DFT results

Calculations on Si dangling-bond defect of the N_2O≡Si type near the interface of Si4O5N2 on Si(001) (4.1 Å into the amorphous Si4O5N2 from interface 1, total charge 0, reaction: Si-H + H2O → Si-OH + H2) with HSE06 hybrid DFT (remark: one path at one site in one model; an end point may not be fully relaxed; not checked against measurements) yield an initial state (IS) energy with the noninteracting neutral passivated defect and H2O gas molecule as the reference of -0.05 eV, a transition state (TS) energy with the non-interacting neutral passivated defect and H2O gas molecule as the reference of 0.02 eV and an EFS relative to isolated neutral passivated site + H2O(g) of -1.94 eV.